DFT results

crystal	space group	theory	formation energy [eV/atom]
YPtAs-type BaPtAs	No. 194	r²SCAN	-1.1
orthorhombic ordered Rb0.5Na0.5CdBi	No. 38	r²SCAN	-0.3
Ba2Fe3O6Te	Fmm2	r²SCAN	-2.1
orthorhombic CuMn2O4	No. 74	r²SCAN	-1.7
cubic FeCo3Rh4	No. 229	GGA-PBE	0.1
NbTc	Pm-3m	r²SCAN	-0.4
orthorhombic SrBeAs2	No. 44	r²SCAN	-0.8
trigonal Ba3SrTa2O9	No. 150	r²SCAN	-3.3